Simulation summary

compound  space group  system  functional  remark  result
rhombohedral In$_{3}$AlP$_{4}$  R$\bar{3}$m, #166  +1.5% uniaxial strain along [0001]  OFR2  doubtful  density of states within about 0.2 eV of the Fermi energy 0.488 states/eV per atom
hexagonal ScP  P$\bar{6}$m2, #187  -  TPSS  -  density of states within about 0.2 eV of the Fermi energy 0.135 states/eV per atom
NaCl-type HgSe  -  at 6 GPa  HSE12s  -  density of states within about 0.2 eV of the Fermi energy 0.362 states/eV per atom; average electron speed at the Fermi level 7.056 10⁵ m/s
orthorhombic ZrZnInAl  Pmmm, #47  -  DFT (LDA)  -  density of states within about 0.2 eV of the Fermi energy 0.252 states/eV per atom; average electron speed at the Fermi level 8.169 10⁵ m/s; G$_{VRH}$ 74.17 GPa; E$_{VRH}$ 183.2 GPa; isotropic Poisson ratio (VRH) 0.235; longitudinal acoustic velocity (polycrystalline average) 5.480 km/s
Li3SbS4  I4/mmm  -  DFT (LDA)  doubtful: the average over energy may be far from the value at the Fermi level itself, and can even change the other way  density of states within about 0.2 eV of the Fermi energy 0.540 states/eV per atom
tetragonal Mn$_{4}$FePtNi$_{4}$  P4mm, #99  -0.8% biaxial strain in the (001) plane  AM05  -  density of states within about 0.2 eV of the Fermi energy 0.873 states/eV per atom; near-E$_{F}$ spin polarization -33.10 %; maximum atom-resolved spin moment 3.419 μB
Mn3Fe3PtCo  P4mm  +0.75% biaxial strain in the (001) plane  DFT-r2SCAN  -  density of states within about 0.2 eV of the Fermi energy 0.921 states/eV per atom; near-E$_{F}$ spin polarization 1.19 %; maximum atom-resolved spin moment 3.077 μB
hcp Cu  -  +4.5% biaxial strain in the (0001) plane, other dimensions held  DFT-r2SCAN  -  density of states within about 0.2 eV of the Fermi energy 0.317 states/eV per atom; average electron speed at the Fermi level 10.00 10⁵ m/s; E$_{strained}$ − E$_{unstrained}$ 45.98 meV per atom; average in-plane stress (σ$_{xx}$ + σ$_{yy}$)/2 (tensile > 0) 12.88 GPa